At the PET-MAD-S 1.6 (machine-learned potential) level, C5Ta2TiW2 (I4/mmm) shows a volume per atom of 10.6 Å3/atom. At the PBE level, AgCu3Ni2 (Amm2) (remark: doubtful: it includes the strain energy of another functional's geometry) shows an E_f of 0.11 eV/atom. At the PBEsol level, AlGaN2 (P-4m2) shows an E_f of -1.01 eV/atom. At the CHGNet 0.3.0 (machine-learned potential) level, the (010) surface of MgZn2S3 (Cm) (17.2 Å film) shows a surface energy σ of 0.40 J m-2.